- ordered Hf0.75Ti0.25O2 in I-42m, neutral titanium on the hafnium site (Ti_Hf) (8-fold site), 24 atoms per supercell: PBEsol mean outward displacement of first-shell atoms from the defect site -0.050 Å, max. displacement of host atoms 0.071 Å
- In3Al3P5As in P3m1, neutral Al vacancy (site 2 of 3), 36-atom cell: PBEsol mean outward displacement of first-shell atoms from the defect site -0.053 Å, max. displacement of host atoms 0.497 Å
- CaF4Pb in R-3m, neutral calcium vacancy defect (Vac_Ca), -1% biaxial strain in the (0001) plane (cubic {111}), 24-atom supercell: PBEsol mean outward displacement of first-shell atoms from the defect site 0.418 Å, max. displacement of host atoms 0.477 Å
- GeN4Si2 in Cc, neutral nitrogen vacancy defect (Vac_N) (site 1 of 4), 28 atoms per supercell: PBEsol mean outward displacement of first-shell atoms from the defect site -0.077 Å, max. displacement of host atoms 0.343 Å
- ordered ZnTe0.25Se0.75 in P-43m, neutral zinc vacancy defect (Vac_Zn), 32 atoms per supercell: PBE mean outward displacement of first-shell atoms from the defect site -0.120 Å, max. displacement of host atoms 0.284 Å
- PbSe2Sn in P4/nmm, neutral tin on the lead site (Sn_Pb), 32 atoms per supercell: PBE mean outward displacement of first-shell atoms from the defect site -0.040 Å, max. displacement of host atoms 0.108 Å
- AlNbRu2 in Fm-3m, neutral ruthenium on the aluminum site (Ru_Al), 32 atoms per supercell: PBE mean outward displacement of first-shell atoms from the defect site 0.037 Å, max. displacement of host atoms 0.037 Å
- S4VW in Amm2, neutral sulfur on the tungsten site (S_W), biaxially strained by -3% in the (10-10) plane, cell of 24 atoms: PBE+D3(BJ) mean outward displacement of first-shell atoms from the defect site 0.020 Å, max. displacement of host atoms 0.074 Å
- ordered Ge0.75Si0.25 in Cm, neutral germanium vacancy defect (Vac_Ge) (site 9 of 9), 36 atoms per supercell: PBEsol mean outward displacement of first-shell atoms from the defect site -0.275 Å, max. displacement of host atoms 0.502 Å
- WMoAl10 in P312, neutral Al vacancy (site 4 of 5), 36-atom cell: r²SCAN mean outward displacement of first-shell atoms from the defect site -0.033 Å, max. displacement of host atoms 0.122 Å
- F6NiPt in R-3, neutral platinum on the nickel site (Pt_Ni), 32 atoms per supercell: PBEsol mean outward displacement of first-shell atoms from the defect site 0.055 Å, max. displacement of host atoms 0.131 Å
- MoTe4Zr in P2_1/m, neutral zirconium vacancy defect (Vac_Zr), 24 atoms per supercell: r2SCAN+rVV10 mean outward displacement of first-shell atoms from the defect site -0.072 Å, max. displacement of host atoms 0.558 Å
- Sn5C4Ge in Cm, neutral C vacancy (site 4 of 4), 30-atom cell: r2SCAN+rVV10 mean outward displacement of first-shell atoms from the defect site -0.145 Å, max. displacement of host atoms 0.213 Å
- Pb3S2Se in Immm, neutral lead on the selenium site (Pb_Se), 30 atoms per supercell: PBEsol mean outward displacement of first-shell atoms from the defect site 0.038 Å, max. displacement of host atoms 0.084 Å
- Al4C5HfZr in R3m, neutral aluminum vacancy defect (Vac_Al) (site 2 of 4), 33 atoms per supercell: PBEsol mean outward displacement of first-shell atoms from the defect site 0.130 Å, max. displacement of host atoms 0.136 Å
- ordered Ge0.875Si0.125 in Pmn2_1, neutral germanium vacancy defect (Vac_Ge) (site 6 of 7), 32 atoms per supercell: PBEsol mean outward displacement of first-shell atoms from the defect site -0.317 Å, max. displacement of host atoms 0.409 Å
- WMo3Se2Te6 in Pm, neutral Te-on-Se antisite (next to 1 Mo and 2 W), 24-atom cell: r2SCAN+rVV10 mean outward displacement of first-shell atoms from the defect site 0.047 Å, max. displacement of host atoms 0.054 Å
- ordered Ge0.125Si0.875 in P-4m2, neutral germanium on the silicon site (Ge_Si) (site 2 of 4), biaxially strained by -3% in the (001) plane, cell of 32 atoms: PBE mean outward displacement of first-shell atoms from the defect site 0.037 Å, max. displacement of host atoms 0.038 Å
- barium titanate in Pm, neutral titanium vacancy defect (Vac_Ti), 30 atoms per supercell: PBEsol mean outward displacement of first-shell atoms from the defect site 0.181 Å, max. displacement of host atoms 0.274 Å
- inverse Heusler CoMn2Si in F-43m, neutral cobalt vacancy defect (Vac_Co), 32 atoms per supercell: PBE (remark: doubtful) mean outward displacement of first-shell atoms from the defect site -0.108 Å, max. displacement of host atoms 0.184 Å
- CdPbTe2 in R-3m, neutral lead on the tellurium site (Pb_Te), 28 atoms per supercell: PBE mean outward displacement of first-shell atoms from the defect site 0.050 Å, max. displacement of host atoms 0.214 Å
- Cr2SeTe in P-3m1, neutral Se-on-Te antisite, 32-atom cell: PBE mean outward displacement of first-shell atoms from the defect site -0.108 Å, max. displacement of host atoms 0.115 Å
- 2H-tantalum disulfide, neutral tantalum vacancy defect (Vac_Ta), 24 atoms per supercell: PBE+D3(BJ) mean outward displacement of first-shell atoms from the defect site 0.048 Å, max. displacement of host atoms 0.068 Å
- lithium antimonide in Pm-3m, neutral lithium vacancy defect (Vac_Li) (site 2 of 2), 32 atoms per supercell: r²SCAN mean outward displacement of first-shell atoms from the defect site -0.025 Å, max. displacement of host atoms 0.199 Å